LaScTe2 in R-3m was studied in hybrid DFT (HSE06), where its theoretical band gap equals 0.00 eV.
orthorhombic Ba-Pd-In compound Ba2Pd3In5 in Ibam was studied in DFT (r2SCAN), where its theoretical band gap equals 0.00 eV.
Within GW (G0W0@r²SCAN), tetragonal Ge3O4 in P4_2/mbc is found to have a theoretical band gap of 3.93 eV.
monoclinic GaAsS4 in P2_1/c was studied in hybrid DFT (HSE06), where its theoretical band gap equals 2.79 eV.
Within DFT (r2SCAN), tetragonal yttrium copper sulfide YCuS2 in P-42_1m is found to have a theoretical band gap of 1.46 eV.
hexagonal Zr-Au-Al compound ZrAuAl in P-6m2 was studied in DFT (r2SCAN), where its theoretical band gap equals 0.00 eV.
NaCaCl3 in R-3 was studied in hybrid DFT (HSE06), where its theoretical band gap equals 6.98 eV.
trigonal actinium neptunium titanium oxide AcNpTiO6 in P312 was studied in r²SCAN+U, where its theoretical band gap equals 1.44 eV.
tetragonal barium platinum silver antimonide Ba2Pt4AgSb3 in P-4m2 was studied in DFT (r2SCAN), where its theoretical band gap equals 0.00 eV.
Within hybrid DFT (HSE06), Ca2CuRuO6 in C2 is found to have a theoretical band gap of 0.91 eV.
monoclinic cesium strontium niobium selenide CsSrNbSe4 in P2_1/m was studied in hybrid DFT (HSE06), where its theoretical band gap equals 2.46 eV.
orthorhombic cesium calcium zinc arsenide Cs2CaZnAs2 in Ibam was studied in hybrid DFT (HSE06), where its theoretical band gap equals 1.62 eV.